Computed values

WMoS4 (Pnma) by rev-vdW-DF2 → net magnetic moment 0.00 μB/atom
triclinic Na4Ni7O16 (P-1, triclinic) by r²SCAN+U → net magnetic moment 0.00 μB/atom
hexagonal Y5Ru3 (P63/mcm, hexagonal) by PBEsol → net magnetic moment 0.00 μB/atom
NbPSe (Immm) by r²SCAN+rVV10 → net magnetic moment 0.00 μB/atom
orthorhombic Sr7CrTa4V4O24 (P222, orthorhombic) by r²SCAN+U → net magnetic moment 0.00 μB/atom
monoclinic Ta2S3 (P21/m, monoclinic) by r2SCAN → net magnetic moment 0.00 μB/atom
tetragonal ZnIn4As4Te (I-4, tetragonal) by r2SCAN → net magnetic moment 0.00 μB/atom
triclinic ordered In0.25Ga1.75O3 (P-1, triclinic) by HSE06 → net magnetic moment 0.00 μB/atom
HoNi5Si3 (Pnma) by r2SCAN (remark: 4f moments left out) → net magnetic moment 0.00 μB/atom
Ni4GaGe3 (P21/m) by r2SCAN → net magnetic moment 0.00 μB/atom
rhombohedral Zr2TeI2 (R3m, rhombohedral) by rev-vdW-DF2 → net magnetic moment 0.00 μB/atom
rhombohedral MgAl2Te2S2 (R-3m, rhombohedral) by r²SCAN+rVV10 → net magnetic moment 0.00 μB/atom
Ti4Al2Bi (P4/nmm) by PBEsol → net magnetic moment 0.00 μB/atom
TlLa8Ga15O36 (Pm) by r²SCANh → net magnetic moment 0.00 μB/atom
Cu2SeS (R3m) by r2SCAN → net magnetic moment 0.00 μB/atom
La5Re2Si2Sb2O3Br (P4/nmm) by r²SCAN+rVV10 (remark: the magnetic order is undecided) → net magnetic moment 0.00 μB/atom